clean α-Al2O3(0001) surface, surface Al atom (bonded to 3 O, and to O of the adsorbate; 0.3 Å above the adsorbate-free surface's top heavy atom) beside intact adsorbed EtCOOH, adsorption density 0.73 nm⁻² by r2SCAN+rVV10 (remark: at best metastable, as a reacted form is lower) -> smallest bond length d(Al–O) 1.71 angstrom, longest Al–O bond 1.72 angstrom, Al–O bond length to the adsorbate 1.87 angstrom